First-principles data

- AgIn3As2S2 (space group P-4m2): r2SCAN+rVV10 volume 26.1 Å³/atom
- BaZrN2 (space group P4/nmm): r2SCAN+rVV10 energy of formation -1.60 eV/atom
- Ag3Zr2O6 (space group P63/mcm): DFT (r2SCAN) density 5.29 g/cm³, cohesive energy 5.34 eV/atom, states at Fermi level 0.433 per eV per atom
- Cs6PdI4 (space group R-3c): r2SCAN+rVV10 shear modulus 5 GPa, Young's modulus 14 GPa
- LiMg4Zn2AlO8 (space group I4/mmm), (110) surface: r2SCAN+rVV10 surface energy 1.17 J/m2
- PtGaGe (space group F-43m), (111) surface: RPBE adsorption energy of CH3 by RPBE 0.62 eV
- KLaCu2Sb2S6 (space group Pmn21): r2SCAN+rVV10 net moment 0.00 μB/atom
- B1 zinc oxide: hybrid DFT (HSE06) (remark: or more) least vertical distance from the electrons' band to the next, near its edge, in HSE06 3 eV, least vertical distance from the electrons' band to the next, near its edge, in HSE06, up to 5 eV 5.00 eV